compound  system  theory  remark  nuclear quadrupole coupling constant C_Q of ²H [MHz]  electric field gradient asymmetry parameter
a-Ga-Zn-O (cation ratio Ga:Zn = 5:1)  H atom (neighbours Ga at 1.71 Å (which has 4 O), Zn at 1.74 Å (4 O); nearest O at 2.56 and 2.57 Å) at interstitial H (charge -1; as H on metal; nearest metals Ga at 1.7 Å, Zn at 1.7 Å, Ga at 3.0 Å, Ga at 3.1 Å and Ga at 3.2 Å)  r²SCAN  such values missed their lab check, which had only other elements; a learned potential made the glass; usually not the lowest form at this charge; includes a lasting rearrangement of the glass  0.069  0.14
a-In-Ga-O (cation ratio In:Ga = 1:5)  H atom (neighbours In at 1.89 Å (which has 4 O), In at 2.01 Å (5 O); nearest O at 2.40 and 2.51 Å) at an O vacancy holding one H (charge -1; as H on metal; the missing O was bonded to 1 In and 2 Ga; nearest metals Ga at 1.6 Å, In at 1.7 Å, Ga at 2.2 Å, Ga at 3.3 Å and In at 3.4 Å)  HSE06 on r²SCAN geometries  such values missed their lab check, which had only other elements; a learned potential made the glass; metals trap two of the electrons, and in HSE06 such forms are almost never as stable as charge +1; includes a lasting rearrangement of the glass  0.037  0.79
amorphous In-Ga-Zn-O (In:Ga:Zn = 10:1:1)  H atom (neighbours In at 1.85 Å (which has 4 O), Zn at 1.87 Å (4 O), In at 2.34 Å (3 O); nearest O at 2.42 and 2.47 Å) at an O vacancy with one H 3.6 Å away (charge -1; as H on metal; the missing O was bonded to 3 In and 1 Zn; the metals nearest to the vacant site are In at 1.7 Å, In at 2.0 Å, In at 2.3 Å, In at 3.5 Å and In at 3.9 Å)  HSE06 on r²SCAN geometries  such values missed their lab check, which had only other elements; a learned potential made the glass; it may ionize in a larger cell; metals trap two of the electrons, and in HSE06 such forms are almost never as stable as charge +1  -0.038  0.81
In2O3 in the amorphous phase  H atom (of a hydroxyl; nearest O at 0.973 and 2.02 Å; its O has In at 2.10 Å (which has 6 O), In at 2.27 Å (6 O), In at 2.48 Å (7 O)) at interstitial H (charge +1; as a hydroxyl; nearest metals In at 2.4 Å, In at 2.4 Å, In at 2.5 Å, In at 2.7 Å and In at 3.5 Å)  LAK on r²SCAN geometries  such values missed their lab check, which had only other elements; a learned potential made the glass; the structure isn't a minimum in HSE06  0.271  0.04
Ga2O3 in the amorphous phase  H atom (of a hydroxyl; nearest O at 1.035 and 1.44 Å; its O has Ga at 1.89 Å (which has 4 O), Ga at 2.00 Å (4 O)) at an O vacancy holding two H (charge +2; as one H on metal and a hydroxyl; the missing O was bonded to 3 Ga; nearest metals Ga at 1.8 Å, Ga at 1.8 Å, Ga at 2.3 Å, Ga at 2.9 Å and Ga at 3.3 Å)  r²SCAN  such values missed their lab check, which had only other elements; a learned potential made the glass  0.127  0.16
a-In-Ga-O (cation ratio In:Ga = 1:2)  H atom (neighbours Ga at 1.54 Å (which has 3 O), Ga at 2.11 Å (5 O); nearest O at 2.37 and 2.42 Å) at an O vacancy with one H 4.3 Å away (charge +1; as H on metal; the missing O was bonded to 1 In and 2 Ga; the metals nearest to the vacant site are Ga at 1.9 Å, In at 2.0 Å, Ga at 2.3 Å, In at 2.9 Å and Ga at 3.5 Å)  r²SCAN  such values missed their lab check, which had only other elements; a learned potential made the glass  0.087  0.22
amorphous In-Ga-Zn-O (In:Ga:Zn = 1:4:1)  H atom (of a hydroxyl; nearest O at 0.993 and 1.61 Å; its O has Ga at 1.84 Å (which has 5 O), Zn at 1.93 Å (4 O)) at interstitial H (charge +1; as a hydroxyl; nearest metals Zn at 2.5 Å, Ga at 2.5 Å, Ga at 2.6 Å, Zn at 2.6 Å and Ga at 2.7 Å)  r²SCAN  such values missed their lab check, which had only other elements; a learned potential made the glass  0.199  0.10
amorphous In-Ga oxide (In:Ga = 2:1)  H atom (neighbours Ga at 1.65 Å (which has 3 O), In at 2.03 Å (4 O); nearest O at 2.67 and 2.71 Å) at an O vacancy holding two H (charge 0; as two H on metals; the missing O was bonded to 2 In and 1 Ga; nearest metals Ga at 1.9 Å, In at 2.0 Å, In at 2.1 Å, In at 3.4 Å and In at 3.8 Å)  LAK on r²SCAN geometries  such values missed their lab check, which had only other elements; a learned potential made the glass; the structure isn't a minimum in HSE06; includes a lasting rearrangement of the glass  0.068  0.21